Relaxed structures from a DFT study of Ag on Ge's site at the perfect screw dislocation in Ge (Fd-3m)

They can include metastable forms and reference structures, such as a clean host or a free molecule. Learned potentials proposed many of the starting structures, and made any amorphous part.

The defect in the dipole's cell (AgGe575, charge -1), relaxed in r2SCAN:
576
Lattice="21.2816 -19.7002 2.0054 20.7081 19.7002 -2.014 0 0 16.0607" pbc="T T T"
Ge 30.177 10.245 -1.001
Ge 27.846 9.461 -0.772
Ge 13.867 6.913 -0.664
Ge 13.869 9.374 -0.735
Ge 25.533 6.181 -0.56
Ge 16.187 10.215 -0.588
Ge 23.178 10.283 -0.567
Ge 16.18 12.677 -0.556
Ge 25.488 13.586 -0.607
Ge 18.557 6.14 -0.49
Ge 20.872 6.982 -0.479
Ge 20.858 9.442 -0.525
Ge 23.166 12.745 -0.515
Ge 18.497 13.514 -0.474
Ge 18.591 3.682 -0.343
Ge 18.468 15.974 -0.339
Ge 20.776 16.824 -0.312
Ge 20.71 19.28 -0.056
Ge 14.191 -0.475 0.049
Ge 27.937 -0.395 0.04
Ge 16.449 0.38 -0.034
Ge 33.642 0.371 -0.031
Ge 40.797 0.404 0.003
Ge 5.837 0.471 0.087
Ge 25.742 -3.674 0.412
Ge 14.115 -2.939 0.374
Ge 5.716 2.92 0.375
Ge 36.094 3.672 0.417
Ge 28.057 -2.837 0.542
Ge 30.186 0.419 0.565
Ge 33.809 2.793 0.598
Ge 8.049 3.672 0.629
Ge 11.826 -6.298 0.749
Ge 11.836 -3.878 0.668
Ge 8.048 6.152 0.731
Ge 30.463 -6.955 0.861
Ge 31.361 6.956 0.88
Ge 10.361 9.427 1.003
Ge 31.359 9.42 0.955
Ge 9.473 -6.993 1.086
Ge 10.363 6.958 1.087
Ge 32.765 -6.096 1.189
Ge 32.735 -3.584 1.234
Ge 29.019 6.22 1.198
Ge 12.692 10.218 1.218
Ge 29.012 3.776 1.267
Ge 26.68 10.282 1.282
Ge 26.675 12.752 1.346
Ge 7.064 -2.778 1.439
Ge 12.755 2.8 1.403
Ge 15.053 6.109 1.391
Ge 17.362 9.405 1.436
Ge 24.353 9.465 1.422
Ge 15.004 13.505 1.434
Ge 15.074 3.647 1.547
Ge 22.046 6.165 1.537
Ge 17.373 6.946 1.489
Ge 24.364 7.004 1.456
Ge 19.68 10.245 1.482
Ge 19.667 12.704 1.525
Ge 21.982 13.545 1.517
Ge 4.749 -3.645 1.563
Ge 35.085 -2.883 1.566
Ge 26.717 2.895 1.592
Ge 10.756 -0.568 1.674
Ge 19.765 2.857 1.701
Ge 22.073 3.705 1.676
Ge 21.948 16.003 1.662
Ge 34.981 -0.423 1.863
Ge 26.651 0.435 1.927
Ge 17.542 -0.452 2.035
Ge 24.386 -0.41 2.001
Ge 2.287 0.437 1.988
Ge 12.973 0.371 1.964
Ge 19.844 0.402 1.979
Ge 37.307 0.387 2
Ge 6.976 -0.342 2.115
Ge 20.037 -16.84 2.277
Ge 22.344 -15.986 2.299
Ge 22.233 -3.699 2.305
Ge 17.594 -2.91 2.277
Ge 24.537 -2.853 2.349
Ge 22.321 -13.527 2.434
Ge 19.958 -6.995 2.44
Ge 22.27 -6.155 2.449
Ge 15.287 -3.756 2.383
Ge 37.268 2.837 2.362
Ge 4.545 3.739 2.389
Ge 17.673 -12.742 2.48
Ge 24.636 -12.686 2.51
Ge 17.659 -10.288 2.532
Ge 24.634 -10.225 2.543
Ge 19.973 -9.451 2.485
Ge 15.3 -6.214 2.525
Ge 15.36 -13.575 2.58
Ge 26.956 -6.921 2.617
Ge 10.625 -2.894 2.614
Ge 12.986 -9.503 2.739
Ge 26.951 -9.38 2.684
Ge 12.987 -7.051 2.743
Ge 29.312 -3.643 2.679
Ge 32.566 3.676 2.683
Ge 29.293 -6.118 2.808
Ge 9.203 3.007 2.762
Ge 32.55 6.132 2.826
Ge 9.105 0.596 3.047
Ge 30.178 10.26 3.019
Ge 30.074 0.623 3.111
Ge 33.969 -7.019 3.2
Ge 8.299 -6.134 3.164
Ge 30.209 3.037 3.245
Ge 11.552 6.117 3.165
Ge 8.315 -3.658 3.284
Ge 31.629 -2.866 3.326
Ge 11.556 3.645 3.313
Ge 27.855 6.995 3.268
Ge 13.864 9.406 3.279
Ge 27.85 9.462 3.261
Ge 13.875 6.939 3.353
Ge 16.189 10.223 3.424
Ge 23.174 10.274 3.445
Ge 25.483 13.573 3.395
Ge 18.548 6.132 3.522
Ge 25.53 6.191 3.46
Ge 20.866 6.976 3.532
Ge 20.854 9.436 3.488
Ge 16.177 12.684 3.453
Ge 23.164 12.735 3.496
Ge 18.494 13.52 3.54
Ge 36.263 -3.733 3.567
Ge 3.545 -2.84 3.632
Ge 16.265 2.822 3.617
Ge 25.547 3.733 3.591
Ge 38.579 -2.902 3.691
Ge 23.239 2.889 3.707
Ge 18.579 3.672 3.668
Ge 18.467 15.98 3.677
Ge 20.775 16.826 3.706
Ge 38.541 -0.444 3.943
Ge 27.936 -0.347 3.921
Ge 3.381 -0.395 3.983
Ge 21.001 -0.422 4.02
Ge 16.31 0.374 3.989
Ge 23.283 0.435 3.988
Ge 33.983 0.389 4.021
Ge 40.842 0.404 3.997
Ge 20.707 19.28 3.99
Ge 13.991 -0.489 4.099
Ge 5.639 0.457 4.066
Ge 23.522 -16.809 4.278
Ge 18.871 -16.022 4.327
Ge 18.761 -3.73 4.304
Ge 21.065 -2.877 4.279
Ge 18.789 -6.187 4.441
Ge 25.742 -3.644 4.421
Ge 14.112 -2.938 4.388
Ge 31.779 -0.571 4.353
Ge 5.715 2.92 4.391
Ge 36.073 3.649 4.436
Ge 18.839 -13.561 4.465
Ge 25.809 -13.504 4.521
Ge 21.155 -12.719 4.455
Ge 21.144 -10.258 4.495
Ge 23.462 -9.417 4.536
Ge 16.476 -7.026 4.521
Ge 23.453 -6.955 4.483
Ge 28.06 -2.788 4.538
Ge 14.173 -12.775 4.634
Ge 16.483 -9.483 4.556
Ge 25.772 -6.111 4.579
Ge 11.779 -3.69 4.644
Ge 33.752 2.81 4.593
Ge 28.13 -12.687 4.694
Ge 14.168 -10.324 4.7
Ge 28.131 -10.229 4.707
Ge 7.993 3.858 4.684
Ge 11.781 -6.17 4.75
Ge 8.003 6.278 4.761
Ge 30.467 -6.982 4.882
Ge 31.356 6.966 4.897
Ge 30.459 -9.443 4.959
Ge 10.365 9.429 5.019
Ge 31.356 9.427 4.972
Ge 9.466 -6.973 5.111
Ge 10.358 6.969 5.095
Ge 32.823 -6.288 5.209
Ge 32.83 -3.867 5.273
Ge 29.035 6.176 5.252
Ge 12.697 10.206 5.266
Ge 26.664 10.303 5.294
Ge 7.073 -2.819 5.421
Ge 29.035 3.71 5.35
Ge 15.05 6.1 5.407
Ge 24.347 9.467 5.438
Ge 26.66 12.762 5.364
Ge 12.767 2.762 5.451
Ge 17.372 6.941 5.506
Ge 24.354 7.007 5.473
Ge 17.361 9.405 5.45
Ge 19.682 10.244 5.496
Ge 19.668 12.706 5.539
Ge 15.015 13.489 5.461
Ge 21.988 13.548 5.531
Ge 4.755 -3.665 5.565
Ge 35.108 -2.927 5.593
Ge 26.711 2.922 5.611
Ge 15.082 3.63 5.569
Ge 22.038 6.17 5.551
Ge 9.072 0.549 5.69
Ge 19.756 2.86 5.713
Ge 22.063 3.712 5.69
Ge 21.956 16.008 5.676
Ge 35.183 -0.463 5.94
Ge 26.786 0.471 5.916
Ge 17.536 -0.454 6.002
Ge 6.856 -0.391 5.982
Ge 24.481 -0.39 6.012
Ge 19.819 0.405 5.971
Ge 37.446 0.376 6.016
Ge 12.857 0.326 6.13
Ge 2.297 0.434 6.057
Ge 20.053 -16.842 6.291
Ge 22.358 -15.994 6.312
Ge 22.242 -3.69 6.321
Ge 17.584 -2.908 6.285
Ge 22.331 -13.534 6.449
Ge 15.281 -3.758 6.403
Ge 24.553 -2.838 6.37
Ge 37.28 2.821 6.369
Ge 4.545 3.738 6.402
Ge 17.662 -12.753 6.499
Ge 24.645 -12.692 6.526
Ge 17.652 -10.294 6.548
Ge 19.97 -9.453 6.503
Ge 19.959 -6.994 6.459
Ge 15.3 -6.215 6.532
Ge 22.274 -6.15 6.466
Ge 15.344 -13.591 6.604
Ge 24.635 -10.234 6.558
Ge 26.95 -6.954 6.625
Ge 9.203 2.874 6.631
Ge 12.98 -9.491 6.726
Ge 26.959 -9.419 6.691
Ge 12.979 -7.033 6.709
Ge 29.268 -3.668 6.668
Ge 32.513 3.641 6.722
Ge 29.274 -6.138 6.816
Ge 10.627 -3.022 6.778
Ge 32.526 6.115 6.838
Ge 31.731 -0.625 6.957
Ge 30.173 10.257 7.035
Ge 10.727 -0.612 7.064
Ge 8.279 -6.129 7.19
Ge 31.623 -3.038 7.204
Ge 11.53 6.112 7.175
Ge 33.982 -7.043 7.275
Ge 8.276 -3.659 7.333
Ge 11.514 3.638 7.297
Ge 27.832 7.041 7.259
Ge 13.869 9.372 7.303
Ge 27.837 9.487 7.263
Ge 30.192 2.894 7.356
Ge 13.867 6.912 7.37
Ge 16.187 10.212 7.443
Ge 25.49 13.582 7.424
Ge 18.557 6.141 7.541
Ge 25.523 6.196 7.474
Ge 20.858 9.443 7.507
Ge 23.179 10.282 7.464
Ge 16.18 12.674 7.478
Ge 23.166 12.745 7.516
Ge 36.28 -3.753 7.594
Ge 3.564 -2.845 7.64
Ge 16.286 2.831 7.645
Ge 25.539 3.739 7.615
Ge 20.874 6.982 7.554
Ge 18.496 13.511 7.559
Ge 38.585 -2.91 7.717
Ge 23.231 2.893 7.718
Ge 18.593 3.683 7.691
Ge 18.467 15.97 7.701
Ge 20.776 16.821 7.721
Ge 33.856 0.314 7.904
Ge 38.549 -0.457 8.003
Ge 3.52 -0.396 8.012
Ge 20.972 -0.421 8.016
Ge 27.828 -0.394 8.019
Ge 16.453 0.384 8.001
Ge 23.269 0.436 7.967
Ge 40.826 0.403 8.032
Ge 20.71 19.276 7.985
Ge 14.194 -0.471 8.083
Ge 5.838 0.469 8.118
Ge 30.038 0.567 8.245
Ge 23.52 -16.808 8.306
Ge 18.876 -16.022 8.334
Ge 18.753 -3.726 8.314
Ge 21.057 -2.876 8.288
Ge 25.743 -3.667 8.434
Ge 14.115 -2.935 8.406
Ge 5.716 2.918 8.407
Ge 36.072 3.619 8.438
Ge 18.843 -13.564 8.477
Ge 25.813 -13.504 8.546
Ge 21.156 -12.722 8.464
Ge 21.144 -10.263 8.508
Ge 23.46 -9.422 8.549
Ge 16.465 -7.029 8.537
Ge 23.449 -6.963 8.497
Ge 18.779 -6.186 8.454
Ge 16.473 -9.489 8.572
Ge 25.768 -6.129 8.589
Ge 28.06 -2.823 8.573
Ge 33.756 2.752 8.569
Ge 14.151 -12.774 8.651
Ge 14.147 -10.306 8.711
Ge 11.836 -3.873 8.701
Ge 8.049 3.67 8.66
Ge 28.125 -12.668 8.761
Ge 28.127 -10.215 8.753
Ge 11.826 -6.293 8.781
Ge 8.047 6.149 8.762
Ge 30.462 -6.977 8.893
Ge 31.357 6.967 8.918
Ge 30.462 -9.441 8.975
Ge 10.358 9.422 9.037
Ge 31.361 9.429 8.988
Ge 9.472 -6.984 9.12
Ge 10.361 6.954 9.119
Ge 32.787 -6.196 9.231
Ge 29.002 6.275 9.245
Ge 32.79 -3.735 9.304
Ge 28.997 3.856 9.323
Ge 12.691 10.205 9.267
Ge 26.68 10.286 9.326
Ge 12.756 2.802 9.435
Ge 15.052 6.112 9.427
Ge 26.675 12.755 9.384
Ge 7.063 -2.778 9.471
Ge 17.373 6.947 9.522
Ge 24.363 7.01 9.495
Ge 17.361 9.406 9.469
Ge 24.352 9.47 9.457
Ge 19.68 10.245 9.514
Ge 15.004 13.493 9.475
Ge 21.981 13.545 9.55
Ge 4.749 -3.648 9.594
Ge 35.108 -2.939 9.606
Ge 26.718 2.915 9.619
Ge 15.074 3.65 9.581
Ge 22.046 6.168 9.572
Ge 19.665 12.704 9.56
Ge 10.756 -0.566 9.707
Ge 19.769 2.859 9.736
Ge 22.077 3.707 9.716
Ge 21.946 16.003 9.696
Ge 35.02 -0.489 9.918
Ge 24.38 -0.397 10.027
Ge 2.287 0.435 10.024
Ge 12.973 0.373 9.996
Ge 19.847 0.405 10.023
Ge 37.328 0.369 10.011
Ge 26.641 0.452 9.953
Ge 17.545 -0.451 10.073
Ge 6.974 -0.342 10.148
Ge 20.044 -16.842 10.309
Ge 22.348 -15.987 10.33
Ge 22.232 -3.701 10.329
Ge 17.596 -2.909 10.31
Ge 15.288 -3.754 10.415
Ge 24.534 -2.846 10.371
Ge 37.258 2.817 10.392
Ge 4.544 3.738 10.42
Ge 22.323 -13.529 10.465
Ge 17.656 -12.768 10.51
Ge 24.636 -12.688 10.541
Ge 19.964 -9.463 10.515
Ge 19.953 -7.003 10.469
Ge 22.266 -6.158 10.477
Ge 15.336 -13.611 10.605
Ge 17.647 -10.306 10.561
Ge 24.633 -10.229 10.573
Ge 26.952 -6.93 10.644
Ge 15.301 -6.212 10.556
Ge 10.624 -2.892 10.646
Ge 26.948 -9.386 10.712
Ge 29.306 -3.663 10.697
Ge 32.557 3.629 10.708
Ge 12.987 -9.498 10.771
Ge 12.989 -7.047 10.775
Ge 29.286 -6.132 10.833
Ge 30.132 0.572 10.829
Ge 9.202 3.008 10.794
Ge 32.55 6.099 10.843
Ge 9.104 0.598 11.079
Ge 30.179 10.26 11.054
Ge 8.299 -6.129 11.199
Ge 30.21 2.971 11.227
Ge 11.55 6.118 11.199
Ge 33.969 -7.037 11.266
Ge 8.314 -3.655 11.317
Ge 31.631 -2.928 11.289
Ge 11.554 3.646 11.345
Ge 27.861 6.999 11.328
Ge 13.861 9.407 11.325
Ge 27.852 9.465 11.309
Ge 13.873 6.94 11.392
Ge 25.483 13.574 11.431
Ge 25.534 6.192 11.498
Ge 20.854 9.436 11.521
Ge 16.188 10.221 11.46
Ge 23.173 10.276 11.48
Ge 16.174 12.68 11.493
Ge 23.163 12.736 11.529
Ge 36.257 -3.748 11.63
Ge 16.267 2.821 11.649
Ge 25.563 3.734 11.631
Ge 18.549 6.133 11.555
Ge 20.866 6.977 11.566
Ge 18.491 13.52 11.574
Ge 38.57 -2.906 11.73
Ge 3.543 -2.842 11.664
Ge 23.254 2.889 11.745
Ge 18.58 3.673 11.701
Ge 18.46 15.981 11.716
Ge 20.769 16.826 11.74
Ge 28.018 -0.339 11.88
Ge 38.509 -0.451 11.994
Ge 3.379 -0.396 12.019
Ge 33.96 0.332 12.036
Ge 16.311 0.374 12.023
Ge 23.313 0.434 12.036
Ge 40.818 0.397 12.032
Ge 20.689 19.281 12.024
Ge 31.746 -0.631 12.143
Ge 13.991 -0.488 12.132
Ge 21.023 -0.42 12.06
Ge 5.637 0.457 12.1
Ge 23.521 -16.811 12.311
Ge 18.766 -3.731 12.334
Ge 21.073 -2.877 12.309
Ge 18.862 -16.031 12.352
Ge 25.742 -3.643 12.435
Ge 14.112 -2.937 12.419
Ge 5.713 2.921 12.423
Ge 18.834 -13.571 12.495
Ge 21.15 -12.723 12.483
Ge 21.14 -10.262 12.525
Ge 23.451 -6.957 12.51
Ge 18.79 -6.19 12.471
Ge 28.054 -2.784 12.544
Ge 36.062 3.632 12.466
Ge 25.808 -13.505 12.551
Ge 16.48 -9.49 12.586
Ge 23.458 -9.42 12.565
Ge 16.476 -7.03 12.55
Ge 25.769 -6.112 12.603
Ge 33.751 2.765 12.617
Ge 14.168 -12.791 12.662
Ge 28.129 -12.688 12.725
Ge 14.166 -10.335 12.727
Ge 28.127 -10.231 12.737
Ge 11.78 -3.689 12.675
Ge 7.992 3.86 12.716
Ge 11.782 -6.169 12.782
Ge 8.002 6.28 12.793
Ge 30.456 -6.98 12.917
Ge 31.37 6.939 12.924
Ge 30.455 -9.442 12.99
Ge 31.361 9.408 12.997
Ge 9.467 -6.972 13.144
Ge 10.356 6.974 13.127
Ge 10.362 9.437 13.052
Ge 32.799 -6.255 13.255
Ge 32.777 -3.82 13.319
Ge 29.066 6.11 13.281
Ge 12.687 10.23 13.304
Ge 26.665 10.303 13.333
Ge 29.091 3.615 13.39
Ge 15.05 6.096 13.439
Ge 26.66 12.762 13.4
Ge 7.072 -2.818 13.453
Ge 12.765 2.761 13.482
Ge 17.371 6.941 13.537
Ge 24.356 7.005 13.507
Ge 17.361 9.404 13.483
Ge 24.348 9.465 13.471
Ge 19.681 10.245 13.527
Ge 15.008 13.499 13.495
Ge 4.754 -3.664 13.598
Ge 35.071 -2.917 13.636
Ge 26.742 2.904 13.644
Ge 15.082 3.627 13.6
Ge 22.04 6.168 13.583
Ge 19.669 12.706 13.569
Ge 21.987 13.55 13.562
Ge 9.072 0.55 13.721
Ge 19.761 2.858 13.744
Ge 22.069 3.71 13.721
Ge 21.956 16.011 13.706
Ge 26.906 0.457 13.943
Ge 17.542 -0.456 14.033
Ge 6.856 -0.389 14.013
Ge 24.564 -0.392 14.047
Ge 19.827 0.403 14.004
Ge 35.067 -0.466 14.055
Ge 2.284 0.434 14.089
Ge 37.359 0.364 14.056
Ge 12.854 0.326 14.16
Ge 20.04 -16.848 14.322
Ge 22.347 -16 14.341
Ge 17.588 -2.911 14.314
Ge 15.283 -3.76 14.432
Ge 22.254 -3.688 14.35
Ge 24.57 -2.841 14.399
Ge 37.265 2.816 14.408
Ge 4.541 3.739 14.432
Ge 22.325 -13.54 14.478
Ge 17.658 -12.76 14.528
Ge 19.969 -9.455 14.534
Ge 19.961 -6.994 14.489
Ge 22.278 -6.149 14.496
Ge 15.341 -13.605 14.632
Ge 24.638 -12.699 14.555
Ge 17.651 -10.298 14.579
Ge 24.626 -10.242 14.587
Ge 15.3 -6.218 14.562
Ge 26.949 -9.429 14.721
Ge 12.979 -7.039 14.738
Ge 26.934 -6.967 14.651
Ge 29.223 -3.686 14.667
Ag 31.469 -0.381 14.66
Ge 9.203 2.874 14.661
Ge 12.981 -9.499 14.754
Ge 10.627 -3.023 14.808
Ge 32.558 3.61 14.773
Ge 29.25 -6.15 14.85
Ge 32.537 6.09 14.869
Ge 10.726 -0.613 15.093
Ge 8.279 -6.13 15.221
Ge 31.494 -2.863 15.164
Ge 11.53 6.113 15.204
Ge 33.965 -7.008 15.315
Ge 11.513 3.639 15.327
Ge 27.851 7.003 15.279
Ge 8.276 -3.66 15.363
Ge 30.278 2.729 15.392
Ge 36.258 -3.745 15.628
Ge 25.552 3.722 15.64
Ge 3.563 -2.842 15.67
Ge 16.285 2.827 15.673
Ge 23.24 2.886 15.746
Ge 38.567 -2.903 15.75
Ge 3.518 -0.393 16.04
Ge 20.995 -0.422 16.041
Ge 38.507 -0.448 16.032
Ge 23.303 0.428 15.988
Ge 23.515 -16.807 16.335
Ge 18.758 -3.725 16.344
Ge 21.066 -2.877 16.318
Ge 18.862 -16.026 16.364
Ge 18.84 -13.566 16.508
Ge 21.153 -12.723 16.493
Ge 21.143 -10.264 16.539
Ge 23.448 -6.965 16.529
Ge 18.782 -6.185 16.485
Ge 25.811 -13.502 16.576
Ge 16.475 -9.489 16.602
Ge 23.458 -9.424 16.579
Ge 16.467 -7.029 16.566
Ge 25.767 -6.134 16.62
Ge 14.156 -12.779 16.682
Ge 14.149 -10.31 16.74
Ge 28.124 -12.662 16.792
Ge 28.127 -10.207 16.782
Ge 30.464 -9.426 17.008
